DFT results

We ran HSE on a strontium substitutional on gallium in wurtzite GaN (charge 0, spin 1/2, about Cs symmetry, nucleus: Ga with 4 N at 1.93 to 1.95 Å, 3.29 Å from the atom with the most spin) (remark: the isotropic part lacks core polarization) and found that its ⁶⁹Ga isotropic hyperfine coupling is -7.05 MHz and its Ga-69 dipolar hyperfine constant A_dip (A∥ = A_iso + 2A_dip) is 0.56 MHz. When the complex formed by the lithium interstitial and a zinc substitutional on gallium in monoclinic Ga₂O₃ (charge +2, spin 1, on the Ga site with 4 O at a mean 1.84 Å, about Cs symmetry, nucleus: Ga with 4 O at 1.82 to 1.89 Å, 1.89 Å from the atom with the most spin, mean of 2 alike) is calculated with r²SCAN on HSE06 geometries (remark: the isotropic part lacks core polarization; in a test radical the isotropic part was over 25% off the all-electron value), the ⁶⁹Ga isotropic hyperfine coupling is -39.0 MHz and the Ga-69 dipolar hyperfine constant A_dip (A∥ = A_iso + 2A_dip) is 0.50 MHz.